Calculated properties

Zr5Rh4Cu (P4/mmm), (110) surface, 9.3 Å film; r²SCAN+SOC; computed band-gap energy: 0.00 eV
RhPd4Ni4, (100) surface slab, ~8 Å thick, indexed on the ordered crystal's axes; HSE06; magnetic moment: 0.75 μ_B/atom
V4W3Cr (P4/mmm), (110) surface, 8.5 Å film; HSE06; work function: 4.94 eV
HgAl2SeTe3 (P1, triclinic), neutral Se-on-Te antisite (site 1 of 3), pure-element reservoirs, 35-atom supercell; r2SCAN; energy of formation: -0.53 eV